{"compound": "amorphous InGaZnO4 of low density (5.53 g/cm³)", "system": "In atom (bonded to 4 O; to 5 O without the defect; 2.89 Å from the defect) at interstitial H (charge -1; as a hydroxyl; nearest metals Zn at 2.4 Å, Zn at 2.4 Å, Ga at 2.5 Å, In at 2.9 Å and Ga at 2.9 Å)", "method": "r²SCAN", "remark": "not checked against measurements; a learned potential made the glass; metals trap two of the electrons, and in HSE06 such forms are almost never as stable as charge +1; includes a lasting rearrangement of the glass; without the cell's charged background, about 0.2 eV higher per unit of positive charge; with the core hole its sign may differ", "initial-state In 1s binding-energy shift (relative to its element's mean in the defect-free film) [eV]": 0.57, "initial-state In 1s binding-energy shift (relative to the same atom without the defect) [eV]": 0.71}